First-principles data

| Compound | Symmetry | System | Method | Electron affinity [eV] |
|---|---|---|---|---|
| Sn2CGe | R3m | (11-20) surface, 7.9 Å film | PBEsol | 4.0 |